Relaxed structures from a DFT study of Si on Al's site next to Si on Al's site in AlAs (F-43m)

They can include metastable forms, forms that only their symmetry keeps from distorting, and reference structures, such as a clean host or a free molecule. Many lattices were held, and may come from another functional. Learned potentials proposed many of the starting structures, and made any amorphous part.

A supercell with the defect (30 Al, 32 As and 2 Si atoms), relaxed in r2SCAN:
64
Lattice="0 0 11.3573 0 11.3574 0 -11.3574 0 0" pbc="T T T"
Al -2.815 2.8 0.042
Al -8.512 8.522 0.025
Al -8.574 2.825 0.096
As -10.112 1.399 1.381
As -4.283 1.417 1.419
As -7.091 4.258 1.43
As -9.939 7.085 1.413
As -4.268 7.089 1.401
As -1.428 9.927 1.421
As -7.136 9.976 1.445
As -1.37 4.22 1.487
Al -2.816 0.039 2.809
Al -8.577 0.103 2.816
Si -11.273 2.83 2.823
Al -8.502 5.682 2.831
Al -11.327 8.526 2.83
Al -5.683 8.529 2.828
Al -5.675 2.852 2.858
Al -2.846 5.688 2.854
As -1.357 1.487 4.215
As -9.965 4.248 4.249
As -1.419 7.112 4.239
As -9.91 9.95 4.235
As -4.238 9.961 4.233
As -7.085 1.422 4.261
As -4.251 4.268 4.272
As -7.098 7.106 4.268
Al -11.326 11.351 5.647
Al -5.667 -0.001 5.675
Al -8.495 2.827 5.68
Al -2.836 2.848 5.689
Al -5.674 5.688 5.69
Al -0.03 5.682 5.683
Al -8.532 8.517 5.684
Al -2.842 8.524 5.656
As -1.418 9.951 7.041
As -9.927 1.414 7.086
As -4.239 1.391 7.101
As -1.413 4.235 7.114
As -7.097 4.268 7.105
As -9.967 7.097 7.088
As -4.248 7.104 7.105
As -7.103 9.943 7.092
Al -8.495 0.028 8.521
Al -11.313 2.831 8.528
Al -5.674 2.817 8.524
Al -2.843 5.648 8.523
Al -8.533 5.689 8.511
Al -5.696 8.517 8.517
Al -0.046 8.542 8.54
Al -2.803 11.319 8.55
As -9.908 4.249 9.945
As -1.431 7.048 9.943
As -7.112 7.097 9.936
As -9.901 9.933 9.918
As -4.299 9.934 9.938
As -1.381 1.428 9.959
As -7.128 1.45 9.974
As -4.241 4.227 9.956
Si -0.78 10.539 10.547
Al -11.339 5.649 11.347
Al -2.834 8.523 11.323
Al -5.683 5.665 11.355
Al -5.712 11.348 11.35

A supercell with the defect (30 Al, 32 As and 2 Si atoms), relaxed in HSE06:
64
Lattice="0 0 11.3573 0 11.3574 0 -11.3574 0 0" pbc="T T T"
Al -2.812 2.8 0.043
Al -8.513 8.523 0.024
Al -8.579 2.821 0.101
As -10.129 1.392 1.372
As -4.283 1.418 1.419
As -7.094 4.256 1.43
As -9.939 7.086 1.412
As -4.272 7.087 1.402
As -1.427 9.931 1.419
As -7.139 9.978 1.445
As -1.367 4.218 1.49
Al -2.815 0.042 2.81
Al -8.583 0.109 2.811
Si -11.275 2.83 2.823
Al -8.504 5.683 2.83
Al -11.327 8.527 2.83
Al -5.684 8.531 2.828
Al -5.674 2.852 2.858
Al -2.846 5.689 2.854
As -1.355 1.491 4.214
As -9.966 4.243 4.244
As -1.419 7.114 4.239
As -9.908 9.952 4.234
As -4.237 9.962 4.234
As -7.086 1.422 4.259
As -4.251 4.268 4.273
As -7.098 7.106 4.268
Al -11.327 11.35 5.646
Al -8.496 2.826 5.68
Al -2.836 2.849 5.69
Al -5.674 5.688 5.69
Al -0.031 5.677 5.679
Al -8.531 8.517 5.683
Al -2.841 8.525 5.659
Al -5.669 11.356 5.674
As -1.416 9.951 7.045
As -9.927 1.413 7.085
As -4.24 1.392 7.1
As -1.412 4.235 7.116
As -7.097 4.267 7.105
As -9.965 7.092 7.082
As -4.247 7.103 7.106
As -7.101 9.941 7.094
Al -8.494 0.028 8.521
Al -11.311 2.83 8.529
Al -5.673 2.818 8.525
Al -8.531 5.689 8.51
Al -2.84 5.652 8.526
Al -5.692 8.517 8.52
Al -0.038 8.536 8.533
Al -2.803 11.324 8.549
As -9.906 4.249 9.946
As -7.112 7.098 9.937
As -1.427 7.057 9.945
As -9.905 9.933 9.916
As -4.292 9.937 9.94
As -1.378 1.424 9.961
As -7.128 1.452 9.975
As -4.238 4.228 9.958
Si -0.783 10.534 10.545
Al -11.339 5.648 11.347
Al -2.837 8.522 11.33
Al -5.712 11.347 11.35
Al -5.686 5.662 11.354

A supercell with the defect (30 Al, 32 As and 2 Si atoms), relaxed in PBEsol:
64
Lattice="0 0 11.3573 0 11.3574 0 -11.3574 0 0" pbc="T T T"
Al -2.813 2.802 0.048
Al -8.512 8.521 0.025
Al -8.592 2.806 0.106
As -10.172 1.361 1.337
As -4.287 1.418 1.419
As -7.103 4.246 1.427
As -9.94 7.083 1.411
As -4.282 7.082 1.404
As -1.424 9.936 1.426
As -7.141 9.98 1.448
As -1.371 4.223 1.491
Al -2.814 0.048 2.815
Al -8.596 0.118 2.795
Si -11.272 2.825 2.815
Al -8.501 5.682 2.83
Al -11.325 8.527 2.832
Al -5.686 8.534 2.831
Al -5.674 2.855 2.859
Al -2.846 5.691 2.857
As -7.091 1.42 4.25
As -1.355 1.494 4.219
As -9.961 4.242 4.241
As -1.42 7.118 4.241
As -9.903 9.955 4.231
As -4.234 9.964 4.234
As -4.25 4.27 4.275
As -7.096 7.106 4.269
Al -11.326 11.349 5.644
Al -8.491 2.828 5.678
Al -2.838 2.848 5.693
Al -5.67 5.692 5.693
Al -0.033 5.672 5.673
Al -8.53 8.518 5.681
Al -2.838 8.53 5.664
Al -5.672 11.356 5.669
As -9.924 1.413 7.082
As -4.24 1.386 7.102
As -1.413 4.235 7.119
As -7.093 4.269 7.105
As -9.964 7.087 7.076
As -4.244 7.108 7.11
As -7.1 9.942 7.092
As -1.412 9.956 7.054
Al -8.488 0.031 8.519
Al -11.306 2.833 8.528
Al -5.672 2.817 8.524
Al -8.528 5.69 8.51
Al -2.838 5.654 8.528
Al -5.688 8.523 8.522
Al -0.023 8.533 8.529
Al -2.793 11.338 8.56
As -9.9 4.248 9.946
As -7.109 7.101 9.934
As -1.426 7.065 9.946
As -9.899 9.942 9.92
As -4.286 9.941 9.944
As -1.354 1.432 9.984
As -7.128 1.456 9.977
As -4.237 4.227 9.957
Si -0.798 10.517 10.533
Al -11.342 5.646 11.345
Al -2.842 8.518 11.343
Al -5.714 11.346 11.35
Al -5.694 5.655 11.352

A supercell with the defect (30 Al, 32 As and 2 Si atoms), relaxed in RPBE:
64
Lattice="0 0 11.3573 0 11.3574 0 -11.3574 0 0" pbc="T T T"
Al -2.816 2.806 0.048
Al -8.511 8.52 0.026
Al -8.591 2.803 0.108
As -10.172 1.354 1.332
As -4.287 1.418 1.419
As -7.102 4.247 1.427
As -9.94 7.081 1.411
As -4.276 7.087 1.4
As -1.414 9.942 1.432
As -7.14 9.979 1.448
As -1.372 4.224 1.491
Al -2.816 0.048 2.815
Al -8.596 0.118 2.793
Si -11.271 2.822 2.814
Al -8.501 5.682 2.831
Al -11.321 8.525 2.833
Al -5.684 8.532 2.828
Al -5.674 2.855 2.859
Al -2.847 5.694 2.855
As -7.092 1.419 4.249
As -1.358 1.492 4.221
As -9.959 4.242 4.243
As -1.418 7.117 4.24
As -9.9 9.953 4.232
As -4.235 9.962 4.233
As -4.25 4.27 4.274
As -7.095 7.106 4.27
Al -11.327 11.347 5.642
Al -8.492 2.826 5.679
Al -2.839 2.849 5.695
Al -5.672 5.69 5.692
Al -0.032 5.674 5.675
Al -8.529 8.516 5.685
Al -2.84 8.527 5.662
Al -5.671 11.356 5.669
As -1.414 9.954 7.05
As -9.926 1.411 7.081
As -4.239 1.386 7.104
As -1.411 4.236 7.118
As -7.094 4.268 7.106
As -9.968 7.092 7.082
As -4.245 7.106 7.109
As -7.099 9.942 7.093
Al -8.488 0.031 8.518
Al -11.305 2.834 8.525
Al -5.671 2.817 8.523
Al -8.53 5.691 8.509
Al -2.839 5.654 8.527
Al -5.689 8.521 8.521
Al -0.028 8.541 8.537
Al -2.791 11.335 8.562
As -9.898 4.247 9.947
As -7.11 7.1 9.935
As -1.426 7.06 9.947
As -9.896 9.946 9.927
As -4.288 9.94 9.943
As -1.358 1.439 9.981
As -7.128 1.456 9.976
As -4.238 4.228 9.957
Si -0.802 10.52 10.53
Al -11.341 5.644 11.345
Al -2.832 8.528 11.341
Al -5.715 11.346 11.349
Al -5.692 5.657 11.352
